DFT (PBEsol) gives the (10-10) face of Ca₆NiSb₂ (calcium nickel antimonide) (No. 189) (21.4 Å thick film) an E_vac − E_F of 2.84 eV.
DFT (LDA) gives the (001) face of CoGaGe (cobalt gallium germanide) (No. 129) (10.9 Å thick film) an E_vac − E_F of 4.90 eV.
DFT (PBEsol) gives a neutral carbon vacancy in a sheet of Ta₃CSe₃ (28 atoms per supercell) an E_vac − E_F of 4.90 eV.
WC gives the (110) face of intermetallic PtHg (No. 123) (12.6 Å thick film) an E_vac − E_F of 4.01 eV.
hybrid DFT (HSE06) gives the (10-10) surface of Sc2Pt3Sn (P-3m1) (11.9 Å film) an E_vac − E_F of 4.03 eV.
hybrid DFT (HSE06) gives the (010) face of Zr₂CoGe (zirconium cobalt germanide) (No. 11) (11.2 Å thick film) an E_vac − E_F of 3.72 eV.
DFT (PBEsol) predicts that a film with its surfaces parallel to the (110) planes of intermetallic Ir₄Rh₄Ni (around 11 Å in thickness, indices relative to the ordered structure's axes, outermost Ir exchanged for Zn) has an E_vac − E_F of 4.94 eV.
DFT (r2SCAN) predicts that the (110) face of intermetallic NbCoCuIn (No. 216) (6.5 Å thick film) has an E_vac − E_F of 4.52 eV.